amorphous Al2O3 surface with an OH density of 7.2 nm⁻², reaction Ru(tmm)(CO)3 → Ru(tmm)(CO)2* + CO (Ru(tmm)(CO)3 = tricarbonyl(trimethylenemethane)ruthenium) at a full inhibitor layer of acetic acid (bound by AcOH + OH* → C2H3O2* + H2O; 5.4 per nm²), 1.11 nm² cell, gas at 10 Pa
functional: transition-state theory on r2SCAN+rVV10
remark: not checked against measurements; a higher saddle may lie on the way; a surface atom is drawn up, over an unknown barrier; an unconfirmed saddle; one patch of a glass that a learned potential made; the reference layer relaxed to a lower form; the slab has a lower form; with estimated vibrations
log10 of the net rate per site in s⁻¹, ignoring competing reactions (150 °C): -30.9
log10 of the net rate per site in s⁻¹, ignoring competing reactions (250 °C): -25.1
log10 of the net rate per site in s⁻¹, ignoring competing reactions (350 °C): -21.1

amorphous HfO2 surface with an OH density of 6.7 nm⁻², reaction O-H* + HfCp2Me2 → O-Hf(C5H5)2Me* + CH4 (HfCp2Me2 = bis(cyclopentadienyl)dimethylhafnium) at a full inhibitor layer of bis(dimethylamino)dimethylsilane (bound by SiMe2(NMe2)2 + H* → SiC4H12N* + C2H7N; 1.7 per nm²), 1.19 nm² cell, gas at 10 Pa
functional: transition-state theory on ωB97M-V//r2SCAN+rVV10
remark: not checked against measurements; one patch of a glass that a learned potential made; with estimated vibrations
log10 of the net rate per site in s⁻¹, ignoring competing reactions (150 °C): -18.4
log10 of the net rate per site in s⁻¹, ignoring competing reactions (250 °C): -15.4
log10 of the net rate per site in s⁻¹, ignoring competing reactions (350 °C): -13.3

clean (0001) surface of ruthenium, reaction Ru(dmpd)2 → C14H21Ru* + H* (by C-H scission; Ru(dmpd)2 = bis(2,4-dimethylpentadienyl)ruthenium) at a full inhibitor layer of butanethiol (bound by BuSH → C4H9S* + ½ H2; 5.7 per nm²), less one molecule per cell,, 1.57 nm² cell, gas at 10 Pa
functional: transition-state theory on rev-vdW-DF2//r2SCAN+rVV10
remark: not checked against measurements; a product has no bond to the surface, and might desorb; an unconfirmed saddle; with estimated vibrations
log10 of the net rate per site in s⁻¹, ignoring competing reactions (150 °C): -31.7
log10 of the net rate per site in s⁻¹, ignoring competing reactions (250 °C): -26.2
log10 of the net rate per site in s⁻¹, ignoring competing reactions (350 °C): -22.4

amorphous SiO2 surface with an OH density of 4.1 nm⁻², reaction O-H* + RuO4 → O-RuO3(OH)* at a full inhibitor layer of butyltrihydroxysilane (bound by Si(nBu)(OH)3 + H* → SiC4H11O2* + H2O; 2.8 per nm²), 1.45 nm² cell, gas at 10 Pa
functional: transition-state theory on rev-vdW-DF2//r2SCAN+rVV10
remark: not checked against measurements; one patch of a glass that a learned potential made; the product can fall back, so it assumes a further step that takes 1 s; the slab has a lower form; with estimated vibrations
log10 of the net rate per site in s⁻¹, ignoring competing reactions (150 °C): -25.3
log10 of the net rate per site in s⁻¹, ignoring competing reactions (250 °C): -22.8
log10 of the net rate per site in s⁻¹, ignoring competing reactions (350 °C): -21.1

bare TiN(100) slab, reaction Mo(cht)(CO)3 → C10H7MoO3* + H* (by C-H scission, on the surface's metal atoms; Mo(cht)(CO)3 = tricarbonyl(cycloheptatriene)molybdenum) at a full inhibitor layer of butanethiol (bound by BuSH → C4H9S* + ½ H2; 5.6 per nm²), 1.78 nm² cell, gas at 10 Pa
functional: transition-state theory on r2SCAN+rVV10
remark: not checked against measurements; from a constrained structure, not a true saddle; its electronic state is in doubt; other bonds change too; the final products' energy is unknown; the inhibitors move aside, over an unknown barrier; the reference layer relaxed to a lower form; with estimated vibrations
log10 of the net rate per site in s⁻¹, ignoring competing reactions (150 °C): -80.2
log10 of the net rate per site in s⁻¹, ignoring competing reactions (250 °C): -65.5
log10 of the net rate per site in s⁻¹, ignoring competing reactions (350 °C): -55.5

clean (110) surface of tungsten, reaction Mo(NMe2)4 → Mo(NMe2)3* + NMe2* (Mo(NMe2)4 = tetrakis(dimethylamido)molybdenum) at a full inhibitor layer of bis(dimethylamino)dimethylsilane (bound by SiMe2(NMe2)2 → SiC4H12N* + C2H6N*; 1.3 per nm²), less one molecule per cell,, 1.48 nm² cell, gas at 10 Pa
functional: transition-state theory on optB88-vdW//r2SCAN+rVV10
remark: not checked against measurements; the inhibitors move aside, over an unknown barrier; with estimated vibrations
log10 of the net rate per site in s⁻¹, ignoring competing reactions (150 °C): 4.1
log10 of the net rate per site in s⁻¹, ignoring competing reactions (250 °C): 4.0
log10 of the net rate per site in s⁻¹, ignoring competing reactions (350 °C): 3.7

NH2/NH-terminated amorphous Si3N4 (4.3 NH2/nm², 4.3 NH/nm²), reaction [C5H7O2]* + Mo(C6H6)2 → [C5H7O2]Mo(C6H6)* + C6H6 at a full inhibitor layer of acetylacetone (enol) (bound by Hacac + NH2* → C5H7O2* + NH3; 3.4 per nm²), less one molecule per cell,, 1.16 nm² cell, gas at 10 Pa
functional: transition-state theory on r2SCAN+rVV10
remark: not checked against measurements; a structure isn't fully relaxed; from a constrained structure, not a true saddle; its edge-sharing tetrahedra may be unusually reactive; one patch of a glass that a learned potential made; the slab has a lower form; with estimated vibrations
log10 of the net rate per site in s⁻¹, ignoring competing reactions (150 °C): -8.1
log10 of the net rate per site in s⁻¹, ignoring competing reactions (250 °C): -6.6
log10 of the net rate per site in s⁻¹, ignoring competing reactions (350 °C): -5.6